Calculated properties

Within r²SCAN, Si: silicon with 1 Ga, 1 N and 2 H added, and 1 Si removed, structure 08e533 is found to have an energy from the start of -0.35 eV.
CsCo2O4 (I-4) was studied in r2SCAN+U, where its calculated least direct gap equals 1.64 eV.
Rb<sub>2</sub>MgO<sub>2</sub> (Ibam) was studied in r²SCAN, where its density equals 3.98 g/cm³, its energy above competing phases equals 3 meV/atom and its cohesive energy equals 3.60 eV/atom.
Within HSE06, Na<sub>5</sub>Lu<sub>6</sub>AuS<sub>12</sub> (C2) is found to have a density of 5.38 g/cm³.
Cs<sub>3</sub>IrF<sub>6</sub> (C2/m) was studied in HSE06, where its calculated band gap equals 4.68 eV.
the cation-first AlGaAsSb/Ga<sub>3</sub>InAs<sub>4</sub> heterojunction with Te–Zn pairs at +1% substrate strain was studied in our DFT code (PBE) (remark: positive if it keeps its carrier in the second material), where its valence band offset equals -0.675 eV and its conduction band offset equals 0.973 eV.
Within learned potential, on a structure that it relaxed and DFT didn't, the (001) surface of LiCaHfPd (P4/nmm) is found to have an adsorption energy of N by a learned potential, which relaxed the structure of -1.72 eV.
Within RPBE, the (10-14) surface of ZrTaC2 (R-3m) is found to have an energy of CH4's fragments side by side in RPBE of 1.20 eV.
Within PET-MAD corrected by r2SCAN, by classical dynamics, TlPbLaF<sub>6</sub> (Imm2) (element: F, temperature: 800, vacancies: 0) is found to have a log10 of F's tracer diffusion coefficient (or its upper limit) at 800 K in the perfect crystal, in dynamics under a potential corrected by DFT of -5.01 cm²/s, a log ionic conductivity of F (or its upper limit) at 800 K in the perfect crystal of -0.04 log₁₀ of S/cm and an activation energy of F's diffusion in the perfect crystal, in dynamics under a potential corrected by DFT of 0.26 eV.
Within PBEsol, Ge(111) terminated with 2/3 H and 1/3 I (remark: counted from the hydrogen-terminated face) is found to have an added surface stress of -0.00901 N/m.
LiReN<sub>2</sub> (P6<sub>3</sub>/mmc) was studied in r²SCAN, where its volume equals 9.2 Å³/atom.
Within LDA, Rb<sub>6</sub>K<sub>2</sub>Nb<sub>2</sub>O<sub>9</sub> (P-1) is found to have a magnetic moment of 0.00 μB/atom.
BaMgAg<sub>2</sub> (Cmcm) was studied in r²SCAN, where its magnetic moment equals 0.00 μB/atom.
the (110) barium chromate surface (I-42m) (no spin) was studied in r2SCAN+rVV10, where its surface energy equals 0.35 J/m2.
Within r²SCAN, KGeIO6 (P312) is found to have a density of 4.20 g/cm³, an energy above competing phases of 6 meV/atom and a cohesive energy of 3.71 eV/atom.
Fe2AlB2 (Cmmm) was studied in r²SCAN, where its density equals 5.88 g/cm³, its energy above competing phases equals -62 meV/atom, its cohesive energy equals 5.37 eV/atom and its states at Fermi level equals 0.13 per eV per atom.
the (001) BaLa<sub>5</sub>Sb<sub>3</sub> surface (I4/mmm) was studied in PBE, where its work function equals 1.81 eV.
Within HSE06, chalcopyrite CuBSe2 (I-42d) is found to have a calculated band gap of 2.39 eV.
Within VASP (PBEsol with hybrid band edges), 10^18.6 cm⁻³ Na-doped SnS from growth at 290 °C and anion share 1 is found to have a log10 of the holes per cm³ of 18.63 and a supersaturation of -0.254 eV.
BaPoO<sub>3</sub> (Pnma) was studied in r²SCAN, where its magnetic moment equals 0.00 μB/atom.
Within LDA, ThIr<sub>3</sub>B<sub>2</sub> (P6/mmm) is found to have a magnetic moment of 0.00 μB/atom.
Within r2SCAN+rVV10, calcite-type indium orthoborate is found to have a calculated band gap of 3.63 eV. In the lab, InBO3 (R-3c) shows a band gap of 5.3 eV (calcite type, powder).
the (110) La<sub>3</sub>Mg<sub>4</sub>Ge<sub>4</sub> surface (Immm) was studied in r²SCAN, where its surface energy equals 0.93 J/m2.
Within DD-RSH-CAM with spin-orbit coupling, KSnCl3 (Cmc21) is found to have a calculated band gap of 4.80 eV.